Calculated properties

At the r2SCAN+U level, AlTiO₃ in P1 shows a magnetic moment of 0.00 μB per atom.
At the r²SCAN level, Gd$_3$TaO$_7$ in C222$_1$ shows a magnetic moment of 0.00 μB per atom.
According to r²SCAN, MnCu4In in P63mc has a magnetic moment of 0.71 μB per atom.
According to r²SCAN, Mn3Co4Si in I4/mmm has a magnetic moment of 1.62 μB per atom.